Calculated properties

Al3AgPr [I4mm], H_{i}; r2SCAN meta-GGA (remark: 4f moments left out); H binding energy (one added atom): -0.31 eV; volume occupied by a single inserted H atom: 2.1 Å3; difference in total cell magnetic moment (with minus without one interstitial H atom): 0.00 μ_B
B2 MgNd, H_{i}; r2SCAN meta-GGA (remark: 4f moments left out); H binding energy (one added atom): 0.65 eV; volume occupied by a single inserted H atom: -1.7 Å3; difference in total cell magnetic moment (with minus without one interstitial H atom): 0.00 μ_B
Ru2DySi2 [I4/mmm], H_{i}; r2SCAN meta-GGA (remark: 4f moments left out); H binding energy (one added atom): -0.08 eV; volume occupied by a single inserted H atom: 1.9 Å3; difference in total cell magnetic moment (with minus without one interstitial H atom): 0.00 μ_B
Pd8Sb3 [R-3c], H_{i}; r2SCAN meta-GGA; H binding energy (one added atom): -0.39 eV; volume occupied by a single inserted H atom: 4.6 Å3; difference in total cell magnetic moment (with minus without one interstitial H atom): 0.00 μ_B
InNi6Sb [P-6m2], H_{i}; r2SCAN meta-GGA; H binding energy (one added atom): 0.23 eV; volume occupied by a single inserted H atom: 1.9 Å3; difference in total cell magnetic moment (with minus without one interstitial H atom): 0.00 μ_B
Al8Mn4Sc [I4/mmm], H_{i}; r2SCAN meta-GGA; H binding energy (one added atom): -0.11 eV; volume occupied by a single inserted H atom: 1.4 Å3; difference in total cell magnetic moment (with minus without one interstitial H atom): 0.00 μ_B
RhTaGe [Pnma], H_{i}; r2SCAN meta-GGA; H binding energy (one added atom): -0.49 eV; volume occupied by a single inserted H atom: 2.1 Å3; difference in total cell magnetic moment (with minus without one interstitial H atom): 0.00 μ_B
Ni4LaCa [R-3m], H_{i}; r2SCAN meta-GGA; H binding energy (one added atom): 0.41 eV; volume occupied by a single inserted H atom: 5.3 Å3; difference in total cell magnetic moment (with minus without one interstitial H atom): 0.00 μ_B
Pd3Tl [Pm-3m], interstitial H; r2SCAN meta-GGA; H binding energy (one added atom): 0.57 eV; volume occupied by a single inserted H atom: 2.1 Å3; difference in total cell magnetic moment (with minus without one interstitial H atom): 0.00 μ_B
Pt2Y2Gd3Sb [I-42m], H_{i}; DFT (PBE); H binding energy (one added atom): 0.98 eV; volume occupied by a single inserted H atom: 1.2 Å3; difference in total cell magnetic moment (with minus without one interstitial H atom): 0.11 μ_B
SmRh6Ge4 [P-6m2], interstitial H; r2SCAN meta-GGA (remark: 4f moments left out); H binding energy (one added atom): -0.35 eV; volume occupied by a single inserted H atom: 2.6 Å3; difference in total cell magnetic moment (with minus without one interstitial H atom): 0.00 μ_B
Al20Mg2Ca [P4/nmm], H_{i}; r2SCAN meta-GGA; H binding energy (one added atom): 0.39 eV; volume occupied by a single inserted H atom: 1.2 Å3; difference in total cell magnetic moment (with minus without one interstitial H atom): 0.00 μ_B
PtY2Lu [Pnma], H_{i}; r2SCAN meta-GGA; H binding energy (one added atom): 1.18 eV; volume occupied by a single inserted H atom: 0.6 Å3; difference in total cell magnetic moment (with minus without one interstitial H atom): -1.37 μ_B
VIrGe [Pnma], interstitial H; r2SCAN meta-GGA; H binding energy (one added atom): -0.33 eV; volume occupied by a single inserted H atom: 2.6 Å3; difference in total cell magnetic moment (with minus without one interstitial H atom): 0.04 μ_B
Lu5Pt2Sn [I4/mcm], interstitial H; r2SCAN meta-GGA; H binding energy (one added atom): 1.16 eV; volume occupied by a single inserted H atom: 0.0 Å3; difference in total cell magnetic moment (with minus without one interstitial H atom): 0.00 μ_B
Ca6ZrO8 [Fm-3m], interstitial H; r2SCAN meta-GGA; H binding energy (one added atom): -2.22 eV; volume occupied by a single inserted H atom: 1.2 Å3; difference in total cell magnetic moment (with minus without one interstitial H atom): 1 μ_B